DFT results

Q: What does r2SCAN+rVV10 with HSE06 band edges give for Ima2 Ca2Ga2O5(010) on Pnnm FeAs2(010)?
A: The valence band step from the substrate to the film is -2.32 eV and the conduction band step from the substrate to the film is 0.356 eV.

Task: estimate the r2SCAN+rVV10 with HSE06 band edges result for WSe2(0001) (P6_3/mmc) on BaSe3(100) (P-42_1m).
Answer: valence band step from the substrate to the film 0.920 eV and conduction band step from the substrate to the film 0.478 eV

Task: estimate the r2SCAN+rVV10 with HSE06 band edges result for GeO2(100) (P4_2/mnm) on HfO2(001) (P4_2/nmc), fit 2.
Answer: valence band step from the substrate to the film 0.789 eV and conduction band step from the substrate to the film -1.77 eV

Q: What does r2SCAN+rVV10 with HSE06 band edges give for RbSmO2(0001) (R-3m) on MgCl2(0001) (P-3m1) (remark: 4f levels left out)?
A: The valence band step from the substrate to the film is 6.25 eV and the conduction band step from the substrate to the film is 4.13 eV.